crystal & space group & functional & result \\
\hline
RuPdAs6 & Pn-3, no. 201 & r2SCAN & crystal density 6.98 g/cm^3; energy relative to the most stable decomposition products -33 meV/atom; cohesive energy 3.78 eV atom⁻¹; density of states at the Fermi level 0.02 per eV per atom \\
Zn(OH)2·H2O & P31c & r2SCAN & crystal density 2.22 g/cm^3; energy relative to the most stable decomposition products 40 meV/atom \\
Ge6As2P6Se3 & P31m, no. 157 & r2SCAN+D4 & crystal density 4.17 g/cm^3; energy relative to the most stable decomposition products 71 meV/atom \\
SbTe4 & C2/m, no. 12 & rev-vdW-DF2 & crystal density 6.48 g/cm^3; energy relative to the most stable decomposition products 53 meV/atom; density of states at the Fermi level 0.48 per eV per atom \\